According to MACE-MPA-0 (machine-learned potential), TiTaZn2 [P4/mmm] has a Hill shear modulus of 59.58 GPa, an E_VRH of 157.0 GPa, a stiffness matrix element C11 of 220.8 GPa, a stiffness matrix element C12 of 106.1 GPa, a stiffness matrix element C13 of 118.1 GPa and a stiffness matrix element C33 of 170.3 GPa.

At the PET-MAD-S 1.6 (machine-learned potential) level, Li6BiSb [P4/mmm] (superlattice with 1/1 periodicity) shows a Hill shear modulus of 23.76 GPa, an E_VRH of 56.55 GPa, a Poisson's ratio νH in the Hill approximation of 0.190, a polycrystalline longitudinal elastic wave velocity vl of 3.808 km s⁻¹, a transverse wave speed cT in a polycrystalline solid of 2.356 km s⁻¹ and a Debye temperature ΘD from the average sound velocity of 294.9 K.

According to PET-OMAD-S (machine-learned potential), Pt2CdZn [Pmmm] has a Hill shear modulus of 52.60 GPa, an E_VRH of 142.9 GPa, a Poisson's ratio νH in the Hill approximation of 0.358, a polycrystalline longitudinal elastic wave velocity vl of 3.940 km s⁻¹, a transverse wave speed cT in a polycrystalline solid of 1.853 km s⁻¹ and a Debye temperature ΘD from the average sound velocity of 249.6 K.

At the DFT-HSE06 level, PdCuMg2 [P4/mmm] shows a Hill shear modulus of 33.03 GPa, an E_VRH of 87.32 GPa, a stiffness matrix element C11 of 141.2 GPa, a stiffness matrix element C12 of 30.74 GPa, a stiffness matrix element C13 of 71.94 GPa and a stiffness matrix element C33 of 104.0 GPa.

According to DFT-PBEsol, BaPbF2Br2 [P4mm] has a Hill shear modulus of 16.38 GPa, an E_VRH of 44.13 GPa, a stiffness matrix element C11 of 74.78 GPa, a stiffness matrix element C12 of 33.99 GPa and a stiffness matrix element C13 of 39.59 GPa.

According to PET-MAD-S 1.6 (machine-learned potential), Al7PAs4Sb2 [R3m] has a Hill shear modulus of 35.91 GPa, an E_VRH of 90.59 GPa, a stiffness matrix element C11 of 114.8 GPa, a stiffness matrix element C12 of 39.22 GPa, a stiffness matrix element C13 of 32.72 GPa and a stiffness matrix element C33 of 131.2 GPa.

According to MACE-MPA-0 (machine-learned potential), BaSrNb2O6 [Fm-3m] has a Hill shear modulus of 72.62 GPa, an E_VRH of 189.6 GPa, a maximum zone-centre vibrational frequency of the computational cell of 657.1 cm^-1, a Poisson's ratio νH in the Hill approximation of 0.305, a polycrystalline longitudinal elastic wave velocity vl of 6.553 km s⁻¹ and a transverse wave speed cT in a polycrystalline solid of 3.468 km s⁻¹.

According to MACE-MPA-0 (machine-learned potential), Ca4Sn2SeO7 [Pm] has a Hill shear modulus of 36.27 GPa, an E_VRH of 95.81 GPa, a Poisson's ratio νH in the Hill approximation of 0.321, a polycrystalline longitudinal elastic wave velocity vl of 5.459 km s⁻¹, a transverse wave speed cT in a polycrystalline solid of 2.804 km s⁻¹ and a Debye temperature ΘD from the average sound velocity of 378.0 K.

At the PET-OMAD-S (machine-learned potential) level, Hg4SnGe3S4 [P3m1] (remark: doubtful: it relaxed to a cell whose proportions differ from the given one's by over 8%) shows a Hill shear modulus of 8.78 GPa, an E_VRH of 23.95 GPa, a stiffness matrix element C11 of 56.12 GPa, a stiffness matrix element C12 of 23.23 GPa, a stiffness matrix element C13 of 25.64 GPa and a stiffness matrix element C33 of 26.84 GPa.

According to PET-OMat-S (machine-learned potential), MoNi2Si2 [P4/mbm] has a Hill shear modulus of 101.9 GPa, an E_VRH of 262.2 GPa, a stiffness matrix element C11 of 381.4 GPa, a stiffness matrix element C12 of 123.6 GPa, a stiffness matrix element C13 of 117.0 GPa and a stiffness matrix element C33 of 368.2 GPa.

At the PET-OMat-S (machine-learned potential) level, Mg4PtPdGe2 [P-6m2] shows a Hill shear modulus of 43.65 GPa, an E_VRH of 111.2 GPa, a stiffness matrix element C11 of 165.7 GPa, a stiffness matrix element C12 of 85.02 GPa, a stiffness matrix element C13 of 32.39 GPa and a stiffness matrix element C33 of 128.8 GPa.

According to PET-OMat-S (machine-learned potential), AgCoIn2Bi2 [F222] has a Hill shear modulus of 16.51 GPa, an E_VRH of 45.49 GPa, a Poisson's ratio νH in the Hill approximation of 0.378, a polycrystalline longitudinal elastic wave velocity vl of 2.928 km s⁻¹, a transverse wave speed cT in a polycrystalline solid of 1.297 km s⁻¹ and a Debye temperature ΘD from the average sound velocity of 153.3 K.